Computed values

When the initial uptake of methoxo(methyl)bis(methylcyclopentadienyl)hafnium after the inhibitor butanethiol (100 Pa; a full layer wherever it stays) on clean Cu(111) vs. amorphous SiO2 with 4.1 OH/nm² (precursor at 10 Pa) is calculated with transition-state theory on optB88-vdW//r2SCAN+rVV10 (no better than guessing on published processes) (remark: r2SCAN+rVV10 missed its lab check on sticking probabilities; first steps on ideal surfaces, not a film's selectivity; one patch of a glass that a learned potential made; the limits are for a further step that takes 1 s or no time; the reference surface relaxed to a lower form; the slab has a lower form; this approach missed its lab check on selectivity; uptake on Cu(111) is rough), the lower limit of log10 of the uptake rate on Cu(111) over that on SiO2 (150 °C) is -39.1, the lower limit of log10 of the uptake rate on Cu(111) over that on SiO2 (250 °C) is -35.3, the upper limit of log10 of the uptake rate on Cu(111) over that on SiO2 (150 °C) is -23.3 and the upper limit of log10 of the uptake rate on Cu(111) over that on SiO2 (250 °C) is -20.3.